Computed values

Calculations on a two-dimensional crystal of ordered In0.5Ga0.5S0.5Se0.5 (P3m1) (1L) with HSE06@PBE yield a calculated energy band gap of 2.2 eV.
With PET-OMat-S (machine-learned potential), we obtain for B2 Mn1 Nb1 (Amm2) a polycrystalline shear modulus in the Voigt-Reuss-Hill approximation of 165.2 GPa, a modulus of elasticity (Hill average) of 401.9 GPa, a Poisson's ratio (Hill) of 0.217, an isotropic aggregate V_P of 8.110 km/s, a v_t (polycrystal) of 4.877 km/s and a Debye characteristic temperature from elastic data of 742.2 K.
Calculations on ordered Ga0.2Al0.8Sb (Imm2) with LAK (remark: doubtful: it includes the strain energy of another functional's geometry) yield an E_form of -0.2 eV atom⁻¹.
Calculations on the (110) surface of rock-salt BaTe (Fm-3m) (14.7 Å film) with PBEsol yield an E_vac − E_VBM of 4.0 eV. Experimentally, BaTe (cubic, Fm-3m) has an ionisation energy of 4.8 eV (298 K, photoelectric threshold).
Calculations on the (010) surface of ordered NiGe0.5Si0.5 (Pmc2_1) (5.6 Å thick) with PBE yield an average DOS within approximately ±0.2 eV of the Fermi level of 0.654 states/eV per atom.
Calculations on the (100) surface of TaMo (Cmmm) (6.4 Å film) with PBE yield an average DOS within approximately ±0.2 eV of the Fermi level of 1.742 states/eV per atom.
With PBEsol, we obtain for the (11-20) surface of Al1 Ga1 N1 P1 (R3m) (5.3 Å thick) an EA of 4.7 eV.
With PBE, we obtain for the (110) surface of Nb1 Pd1 Y1 (I4mm) (6.8 Å thick) an E_vac − E_F of 2.7 eV.
Calculations on a neutral silicon vacancy in α-cristobalite SiO2 (supercell size: 24 atoms) with r²SCAN yield a net magnetic moment of the simulation cell (spin only) of 4 μB and a largest atomic spin magnetic moment of 0.815 μB.
With WC, we obtain for the (001) surface of In2 Ni3 Sb2 (C2/m) (15.4 Å thick) (remark: doubtful: it includes the strain energy of another functional's geometry) a surface energy per unit area of 1.2 J m⁻².
With PBEsol+U, we obtain for neutral zinc on the titanium site in tetragonal Zn2TiO4 (supercell size: 28 atoms) a largest atomic spin magnetic moment of 0.000 μB.
Calculations on neutral aluminum on the indium site (site 3 of 3) in ordered In0.6Al0.4As0.2Sb0.8 (Cm) (30-atom cell, chemical potentials of the pure elements) with PET-OMAD-S (machine-learned potential) yield an E_f of -0.1 eV.